Computed values

Compound, Space group, Case, experiment, Functional, Result
NiAs-type NiTe, "P6_3/mmc, No. 194", -, -, DFT-r2SCAN, orientationally averaged ρλ figure of merit 8.444 10⁻¹⁶ Ω m²; in-plane ρλ product 10.19 10⁻¹⁶ Ω m²; c-axis resistivity–mean free path product 6.288 10⁻¹⁶ Ω m²; VRH Poisson's ratio 0.354; polycrystalline longitudinal elastic wave velocity vl 4.239 km s⁻¹; vt (polycrystal) 2.014 km s⁻¹
hcp Y, -, -, "Poisson's ratio 0.265 (hcp, production-grade metal), longitudinal speed of sound 4.3 km/s, transverse speed of sound 2.38 km/s (293 K)", DFT-r2SCAN, orientationally averaged ρλ figure of merit 10.82 10⁻¹⁶ Ω m²; in-plane ρλ product 16.56 10⁻¹⁶ Ω m²; c-axis resistivity–mean free path product 6.389 10⁻¹⁶ Ω m²; VRH Poisson's ratio 0.243; polycrystalline longitudinal elastic wave velocity vl 4.098 km s⁻¹; vt (polycrystal) 2.388 km s⁻¹
hafnium niobium carbide HfNbC2, "P-3m1, No. 164", -, -, DFT-PBEsol, orientationally averaged ρλ figure of merit 12.84 10⁻¹⁶ Ω m²; in-plane ρλ product 11.41 10⁻¹⁶ Ω m²; c-axis resistivity–mean free path product 17.12 10⁻¹⁶ Ω m²; VRH Poisson's ratio 0.246; polycrystalline longitudinal elastic wave velocity vl 6.807 km s⁻¹; vt (polycrystal) 3.951 km s⁻¹
NiAl, P-6m2, on the lattice of TiAl, -, DFT-PBEsol, orientationally averaged ρλ figure of merit 11.42 10⁻¹⁶ Ω m²; in-plane ρλ product 13.95 10⁻¹⁶ Ω m²; c-axis resistivity–mean free path product 8.373 10⁻¹⁶ Ω m²
TiTaCN, "P4/mmm, No. 123", -, -, DFT-PBEsol, orientationally averaged ρλ figure of merit 7.087 10⁻¹⁶ Ω m²; in-plane ρλ product 7.168 10⁻¹⁶ Ω m²; c-axis resistivity–mean free path product 6.930 10⁻¹⁶ Ω m²; VRH Poisson's ratio 0.236; polycrystalline longitudinal elastic wave velocity vl 7.561 km s⁻¹; vt (polycrystal) 4.442 km s⁻¹
TaNbSi, P3m1, -, -, DFT-r2SCAN, orientationally averaged ρλ figure of merit 14.31 10⁻¹⁶ Ω m²; in-plane ρλ product 12.71 10⁻¹⁶ Ω m²; c-axis resistivity–mean free path product 19.10 10⁻¹⁶ Ω m²; VRH Poisson's ratio 0.386; polycrystalline longitudinal elastic wave velocity vl 4.813 km s⁻¹; vt (polycrystal) 2.073 km s⁻¹
Ta-Rh-Co compound TaRhCo2, "P4/mmm, No. 123", -, -, DFT-PBEsol, orientationally averaged ρλ figure of merit 9.757 10⁻¹⁶ Ω m²; in-plane ρλ product 10.00 10⁻¹⁶ Ω m²; c-axis resistivity–mean free path product 9.298 10⁻¹⁶ Ω m²; VRH Poisson's ratio 0.266; polycrystalline longitudinal elastic wave velocity vl 6.028 km s⁻¹; vt (polycrystal) 3.404 km s⁻¹
AlB2-type NbB2, P6/mmm, -, -, DFT-r2SCAN, orientationally averaged ρλ figure of merit 6.035 10⁻¹⁶ Ω m²; in-plane ρλ product 6.124 10⁻¹⁶ Ω m²; c-axis resistivity–mean free path product 5.864 10⁻¹⁶ Ω m²; VRH Poisson's ratio 0.211; polycrystalline longitudinal elastic wave velocity vl 9.182 km s⁻¹; vt (polycrystal) 5.558 km s⁻¹
hafnium titanium boride HfTiB2, "P4/mmm, No. 123", -, -, DFT-PBEsol, orientationally averaged ρλ figure of merit 6.615 10⁻¹⁶ Ω m²; in-plane ρλ product 6.641 10⁻¹⁶ Ω m²; c-axis resistivity–mean free path product 6.562 10⁻¹⁶ Ω m²; VRH Poisson's ratio 0.284; polycrystalline longitudinal elastic wave velocity vl 6.032 km s⁻¹; vt (polycrystal) 3.312 km s⁻¹
NiAs-type ScTe, "P6_3/mmc, No. 194", -, -, DFT-r2SCAN, orientationally averaged ρλ figure of merit 19.77 10⁻¹⁶ Ω m²; in-plane ρλ product 27.37 10⁻¹⁶ Ω m²; c-axis resistivity–mean free path product 12.72 10⁻¹⁶ Ω m²; VRH Poisson's ratio 0.265; polycrystalline longitudinal elastic wave velocity vl 4.584 km s⁻¹; vt (polycrystal) 2.594 km s⁻¹
Mo2CSi, P-6m2, -, -, DFT-r2SCAN, orientationally averaged ρλ figure of merit 15.16 10⁻¹⁶ Ω m²; in-plane ρλ product 19.36 10⁻¹⁶ Ω m²; c-axis resistivity–mean free path product 10.58 10⁻¹⁶ Ω m²; VRH Poisson's ratio 0.259; polycrystalline longitudinal elastic wave velocity vl 7.846 km s⁻¹; vt (polycrystal) 4.474 km s⁻¹
hafnium tantalum carbide HfTaC2, "P-3m1, No. 164", -, -, DFT-PBEsol, orientationally averaged ρλ figure of merit 12.68 10⁻¹⁶ Ω m²; in-plane ρλ product 12.32 10⁻¹⁶ Ω m²; c-axis resistivity–mean free path product 13.47 10⁻¹⁶ Ω m²; VRH Poisson's ratio 0.241; polycrystalline longitudinal elastic wave velocity vl 6.116 km s⁻¹; vt (polycrystal) 3.574 km s⁻¹
molybdenum vanadium carbide MoVC, "P3m1, No. 156", -, -, DFT-r2SCAN, orientationally averaged ρλ figure of merit 9.395 10⁻¹⁶ Ω m²; in-plane ρλ product 10.28 10⁻¹⁶ Ω m²; c-axis resistivity–mean free path product 8.018 10⁻¹⁶ Ω m²; VRH Poisson's ratio 0.251; polycrystalline longitudinal elastic wave velocity vl 7.854 km s⁻¹; vt (polycrystal) 4.527 km s⁻¹
VWCN, P3m1, -, -, DFT-PBEsol, orientationally averaged ρλ figure of merit 32.04 10⁻¹⁶ Ω m²; in-plane ρλ product 30.83 10⁻¹⁶ Ω m²; c-axis resistivity–mean free path product 34.77 10⁻¹⁶ Ω m²; VRH Poisson's ratio 0.205; polycrystalline longitudinal elastic wave velocity vl 7.972 km s⁻¹; vt (polycrystal) 4.857 km s⁻¹
ZrVB2, P4/mmm, -, -, DFT-PBEsol, orientationally averaged ρλ figure of merit 9.403 10⁻¹⁶ Ω m²; in-plane ρλ product 9.573 10⁻¹⁶ Ω m²; c-axis resistivity–mean free path product 9.081 10⁻¹⁶ Ω m²; VRH Poisson's ratio 0.253; polycrystalline longitudinal elastic wave velocity vl 7.748 km s⁻¹; vt (polycrystal) 4.454 km s⁻¹
WGeC2, "P-4m2, No. 115", -, -, DFT-PBEsol, orientationally averaged ρλ figure of merit 8.472 10⁻¹⁶ Ω m²; in-plane ρλ product 7.604 10⁻¹⁶ Ω m²; c-axis resistivity–mean free path product 10.98 10⁻¹⁶ Ω m²; VRH Poisson's ratio 0.323; polycrystalline longitudinal elastic wave velocity vl 5.581 km s⁻¹; vt (polycrystal) 2.853 km s⁻¹
hafnium niobium nitride HfNbN2, "P-6m2, No. 187", -, -, DFT-PBEsol, orientationally averaged ρλ figure of merit 13.73 10⁻¹⁶ Ω m²; in-plane ρλ product 10.75 10⁻¹⁶ Ω m²; c-axis resistivity–mean free path product 30.89 10⁻¹⁶ Ω m²; VRH Poisson's ratio 0.238; polycrystalline longitudinal elastic wave velocity vl 6.944 km s⁻¹; vt (polycrystal) 4.070 km s⁻¹
zirconium molybdenum silicide ZrMoSi2, "R-3m, No. 166", -, -, DFT-PBEsol, orientationally averaged ρλ figure of merit 14.43 10⁻¹⁶ Ω m²; in-plane ρλ product 11.13 10⁻¹⁶ Ω m²; c-axis resistivity–mean free path product 35.30 10⁻¹⁶ Ω m²; VRH Poisson's ratio 0.369; polycrystalline longitudinal elastic wave velocity vl 5.910 km s⁻¹; vt (polycrystal) 2.697 km s⁻¹
Ta-Ru-Cu compound Ta2RuCu, "I4/mmm, No. 139", -, -, DFT-PBEsol, orientationally averaged ρλ figure of merit 8.075 10⁻¹⁶ Ω m²; in-plane ρλ product 8.108 10⁻¹⁶ Ω m²; c-axis resistivity–mean free path product 8.011 10⁻¹⁶ Ω m²; VRH Poisson's ratio 0.381
W2CSi, P-6m2, -, -, DFT-PBEsol, orientationally averaged ρλ figure of merit 15.23 10⁻¹⁶ Ω m²; in-plane ρλ product 19.23 10⁻¹⁶ Ω m²; c-axis resistivity–mean free path product 10.76 10⁻¹⁶ Ω m²; VRH Poisson's ratio 0.252; polycrystalline longitudinal elastic wave velocity vl 6.281 km s⁻¹; vt (polycrystal) 3.615 km s⁻¹
alpha-MoB2, -, -, -, DFT-PBEsol, orientationally averaged ρλ figure of merit 5.177 10⁻¹⁶ Ω m²; in-plane ρλ product 5.537 10⁻¹⁶ Ω m²; c-axis resistivity–mean free path product 4.583 10⁻¹⁶ Ω m²; VRH Poisson's ratio 0.267; polycrystalline longitudinal elastic wave velocity vl 8.585 km s⁻¹; vt (polycrystal) 4.839 km s⁻¹
Ir-Cu compound IrCu, "P-6m2, No. 187", -, -, DFT-PBEsol, orientationally averaged ρλ figure of merit 6.360 10⁻¹⁶ Ω m²; in-plane ρλ product 5.897 10⁻¹⁶ Ω m²; c-axis resistivity–mean free path product 7.543 10⁻¹⁶ Ω m²; VRH Poisson's ratio 0.339; polycrystalline longitudinal elastic wave velocity vl 4.921 km s⁻¹; vt (polycrystal) 2.429 km s⁻¹
Ni-Cu-Al compound NiCuAl2, "P4/mmm, No. 123", -, -, DFT-r2SCAN, orientationally averaged ρλ figure of merit 10.89 10⁻¹⁶ Ω m²; in-plane ρλ product 10.17 10⁻¹⁶ Ω m²; c-axis resistivity–mean free path product 12.68 10⁻¹⁶ Ω m²; VRH Poisson's ratio 0.291; polycrystalline longitudinal elastic wave velocity vl 6.562 km s⁻¹; vt (polycrystal) 3.561 km s⁻¹
hafnium tungsten carbide HfWC, "P3m1, No. 156", -, -, DFT-PBEsol, orientationally averaged ρλ figure of merit 50.29 10⁻¹⁶ Ω m²; in-plane ρλ product 52.70 10⁻¹⁶ Ω m²; c-axis resistivity–mean free path product 46.08 10⁻¹⁶ Ω m²; VRH Poisson's ratio 0.299; polycrystalline longitudinal elastic wave velocity vl 5.167 km s⁻¹; vt (polycrystal) 2.765 km s⁻¹